Computed values

(101) face of alpha-cristobalite SiO₂ carrying 4.9 hydroxyls per square nanometre as single silanols, N atom (in a molecule with no bond to the surface; bonded to 2 C; accepting an H bond from O) of intact adsorbed 1,2,4-triazole, coverage = 0.61/nm2 | HSE06 ΔSCF on r2SCAN+rVV10 geometries (remark: not checked against measurements) | core-level N 1s binding-energy shift (relative to N bonded to 2 C in gaseous triazole) 0.44 eV
β-silicon nitride in P6₃/m, hexagonal, Ge–vacancy complex (Ge_Si–V_N), charge +1, on the N site with 3 Si at 1.73 to 1.74 Å, atom: N with 2 Si at 1.71 to 1.74 Å and 1 Ge at 1.89 Å, 1.9 Å from the defect | PBEsol ΔSCF on r2SCAN geometries (remark: such values missed their lab check) | N 1s core-level shift relative to the same site in the perfect crystal 0.10 eV | N 1s core-level binding energy shift relative to the average over N sites in the perfect crystal 0.20 eV